Q: What does PBE0-D3(BJ)//ωB97X-D3(BJ) give for the gas-phase abstraction Cu(P(CH3)3)Cp + O → Cu(P(CH2)(CH3)2)Cp + OH (remark: the same calculation in ωB97M-V missed its lab check on activation energies; the saddle lies below the separated products)?
A: The H(TS) − H(separated reactants) at 298 K on the triplet (S = 1) surface is -112.6 kJ mol⁻¹.

Task: estimate the PBE0-D3(BJ)//ωB97X-D3(BJ) result for the gas-phase ligand exchange InCl3 + Si(CH3)3(N(CH3)2) → In(N(CH3)2)Cl2 + SiCl(CH3)3 (remark: not checked against measurements; the saddle lies below the separated products).
Answer: activation enthalpy at 298 K relative to the separated reactants on the singlet surface 24.8 kJ mol⁻¹

Q: What does PW6B95-D3(BJ)//ωB97X-D3(BJ) give for the gas-phase formation of Pt(CH3)3F3 and Al(CH3)2F from Pt(CH3)2F4 and Al(CH3)3 via ligand exchange (remark: not checked against measurements)?
A: The activation enthalpy at 298 K relative to the separated reactants on the singlet surface is 22.6 kJ mol⁻¹.

Q: What does ωB97M-V//ωB97X-D3(BJ) give for the protolytic elimination of HF from SiF4 + H2O2 to form SiF3OOH in the gas phase (remark: this method missed its lab check on activation energies)?
A: The activation enthalpy at 298 K relative to the separated reactants on the singlet surface is 110.2 kJ mol⁻¹.

Task: estimate the PBE0-D3(BJ)//ωB97X-D3(BJ) result for the gas-phase protolysis MoCl4 + PH3 → Mo(PH2)Cl3 + HCl (remark: the same calculation in ωB97M-V missed its lab check on activation energies).
Answer: H(TS) − H(separated reactants) at 298 K on the triplet (S = 1) surface 69.9 kJ mol⁻¹

Q: What does CCSD(T)//ωB97X-D3(BJ) give for the protolytic elimination of HI from SiH2FI + HF to form SiH2F2 in the gas phase (remark: the same calculation in ωB97M-V missed its lab check on activation energies; its basis overbinds saddles with such heavy atoms, so the barrier is probably too low)?
A: The activation enthalpy at 298 K relative to the separated reactants on the singlet surface is 89.9 kJ mol⁻¹.

Q: What does CCSD(T)//ωB97X-D3(BJ) give for the gas-phase protolysis Al(CH3)(OH)Cl + H2O → Al(OH)2Cl + CH4 (remark: the same calculation in ωB97M-V missed its lab check on activation energies)?
A: The activation enthalpy at 298 K relative to the separated reactants on the singlet surface is -1.9 kJ mol⁻¹.

Task: estimate the r2SCAN-D4//ωB97X-D3(BJ) result for the gas-phase protolysis Ta(N(CH3)2)5 + CH3CH(CH3)OH → Ta(CH3CH(CH3)O)(N(CH3)2)4 + HN(CH3)2 (remark: the same calculation in ωB97M-V missed its lab check on activation energies).
Answer: activation enthalpy at 298 K relative to the separated reactants on the singlet surface -30.7 kJ mol⁻¹